DFT results

crystal  space group  case  functional  remark  A(¹¹⁵In) principal value (smallest in magnitude) [MHz]  intermediate-magnitude principal value of the ¹¹⁵In hyperfine tensor [MHz]  largest-magnitude principal component of the indium-115 hyperfine interaction [MHz]
bixbyite In2O3  Ia-3, cubic  Ru_In defect, charge +1, spin 1, on the In site with 6 O at a mean 2.18 Å, about Ci symmetry, nucleus: In with 6 O at 2.13 to 2.25 Å, 3.35 Å from the atom with the most spin, mean of 2 alike  hybrid DFT (HSE06)  the isotropic part lacks core polarization  -3.64  -5.08  -5.38
zinc-blende InP  F-43m, cubic  S_P-V_In, charge 0, spin 1, about Cs symmetry, nucleus: In with 4 P at 2.54 to 2.56 Å, 2.55 Å from the atom with the most spin, mean of 2 alike  hybrid DFT (HSE06)  the ground state is unsure; the isotropic part lacks core polarization  -52.5  -54.2  -56.7